{"compound": "tetragonal GaAlSb2", "space_group": "P-4m2, #115", "method": "DFT (PBE)", "remark": "without LO-TO splitting", "top optical phonon [cm-1]": 315}